{"compound": "2H-MoSe2 (P63/mmc) with Ta on 12.5% of the Mo sites (2.0×10²¹ cm⁻³)", "system": "bulk layered crystal, periodic array of neutral dopants, at the undoped r2SCAN+rVV10 lattice, no spin-orbit coupling", "method": "LAK on r²SCAN+rVV10 geometries", "remark": "the same calculation in HSE06 missed its lab check; the sampled k-points may miss some valleys", "optical effective mass of the holes [m_e]": 1.03, "unscreened plasma energy [eV]": 1.65}
{"compound": "SiGe (F-43m) with Tl on 6.25% of the Ge sites (1.5×10²¹ cm⁻³)", "system": "ordered alloy, periodic array of neutral dopants, at the undoped r2SCAN lattice, no spin-orbit coupling", "method": "TASK on r²SCAN geometries", "remark": "the same calculation in HSE06 missed its lab check; the mass is rough, as the band is strongly mixed", "optical effective mass of the holes [m_e]": 0.324, "unscreened plasma energy [eV]": 2.50}
{"compound": "SiGe (F-43m) with B on 0.926% of the Si sites (2.2×10²⁰ cm⁻³)", "system": "ordered alloy, periodic array of neutral dopants, at the undoped r2SCAN lattice, no spin-orbit coupling", "method": "DFT-r2SCAN", "remark": "the same calculation in HSE06 missed its lab check", "optical effective mass of the holes [m_e]": 0.289, "unscreened plasma energy [eV]": 1.02}
{"compound": "2H-WSe2 (P63/mmc) substitutionally doped with vanadium to 3.2×10²⁰ cm⁻³ (2% of the tungsten sites)", "system": "layered bulk, periodic dopants (q = 0), undoped r2SCAN+rVV10 cell, w/o SOC", "method": "r²SCAN on r²SCAN+rVV10 geometries", "remark": "the same calculation in HSE06 missed its lab check; the sampled k-points may miss some valleys", "optical effective mass of the holes [m_e]": 0.912, "unscreened plasma energy [eV]": 0.698}
{"compound": "heavily B-doped Si3Ge (P-4m2) with 3.12% substitution on the Ge sublattice (3.8×10²⁰ cm⁻³)", "system": "ordered alloy, neutral dopants in a periodic supercell, undoped r2SCAN lattice parameters, without SOC", "method": "HSE06 on r²SCAN geometries", "remark": "this method missed its lab check", "optical effective mass of the holes [m_e]": 0.330, "unscreened plasma energy [eV]": 1.25}
{"compound": "boron-doped 4H-SiC (P6_3mc) with [B_Si] = 7.6×10²⁰ cm⁻³ (1.56% of that sublattice)", "system": "ordered array of neutral impurities on hexagonal (h) sites, 4 nearest-neighbor C, pure host's r2SCAN lattice, local symmetry 3m, spin-orbit coupling neglected", "method": "LAK on r²SCAN geometries", "remark": "the same calculation in HSE06 missed its lab check; another form is close in energy, and other methods may prefer it", "optical effective mass of the holes [m_e]": 1.09, "unscreened plasma energy [eV]": 0.977}
{"compound": "heavily Ga-doped Si3Ge (P-4m2) with 3.12% substitution on the Ge sublattice (3.8×10²⁰ cm⁻³)", "system": "ordered alloy, neutral dopants in a periodic supercell, undoped r2SCAN lattice parameters, without SOC", "method": "TASK on r²SCAN geometries", "remark": "the same calculation in HSE06 missed its lab check", "optical effective mass of the holes [m_e]": 0.300, "unscreened plasma energy [eV]": 1.32}
{"compound": "4H-SiC (P63mc) with Al on 2.08% of the Si sites (1.0×10²¹ cm⁻³)", "system": "periodic array of neutral dopants, site beside 4 C (hexagonal), at the undoped r2SCAN lattice, site symmetry 3m, no spin-orbit coupling", "method": "LAK on r²SCAN geometries", "remark": "the same calculation in HSE06 missed its lab check; another form is close in energy, and other methods may prefer it", "optical effective mass of the holes [m_e]": 1.16, "unscreened plasma energy [eV]": 1.09}
{"compound": "2H-WS2 (P63/mmc) substitutionally doped with arsenic to 7.7×10²⁰ cm⁻³ (2.08% of the sulfur sites)", "system": "layered bulk, periodic dopants (q = 0), undoped r2SCAN+rVV10 cell, w/o SOC", "method": "r²SCAN on r²SCAN+rVV10 geometries", "remark": "the same calculation in HSE06 missed its lab check", "optical effective mass of the holes [m_e]": 0.819, "unscreened plasma energy [eV]": 1.14}
{"compound": "2H-MoSe2:As (P63/mmc, 6.25% Se-site substitution, [As] = 2.0×10²¹ cm⁻³)", "system": "layered bulk, periodic dopants (q = 0), undoped r2SCAN+rVV10 cell, w/o SOC", "method": "LAK on r²SCAN+rVV10 geometries", "remark": "the same calculation in HSE06 missed its lab check; the sampled k-points may miss some valleys", "optical effective mass of the holes [m_e]": 1.12, "unscreened plasma energy [eV]": 1.57}
{"compound": "2H-WS2 (P63/mmc) substitutionally doped with niobium to 7.7×10²⁰ cm⁻³ (4.17% of the tungsten sites)", "system": "layered bulk, periodic dopants (q = 0), undoped r2SCAN+rVV10 cell, w/o SOC", "method": "TASK on r²SCAN+rVV10 geometries", "remark": "the same calculation in HSE06 missed its lab check", "optical effective mass of the holes [m_e]": 0.772, "unscreened plasma energy [eV]": 1.17}
{"compound": "2H-MoS2 (P63/mmc) substitutionally doped with niobium to 3.7×10²⁰ cm⁻³ (2% of the molybdenum sites)", "system": "layered bulk, periodic dopants (q = 0), undoped r2SCAN+rVV10 cell, w/o SOC", "method": "LAK on r²SCAN+rVV10 geometries", "remark": "the same calculation in HSE06 missed its lab check", "optical effective mass of the holes [m_e]": 0.795, "unscreened plasma energy [eV]": 0.800}